Q: What does MACE-MPA-0 (machine-learned potential) give for Te substituting for Se in MgZn5S5Se in P3m1 (1 in 4)?
A: The substitution energy is 0.87 eV.

Q: What does PBEsol+DMFT give for Ru4Co4Si3Ge in Pm?
A: The maximum dynamically screened moment of a d shell in the paramagnetic state is 0.497 μB, the highest instantaneous on-site magnetic moment of the d electrons is 1.508 μB and the quasiparticle mass renormalization is 1.550.